With DFT (PBE), we obtain for a neutral niobium antisite on the chromium site (Nb(Cr)) in cubic Laves phase Cr2Nb (24-atom cell) a density of states within about 0.4 eV of the Fermi level of 0.987 states/eV per atom.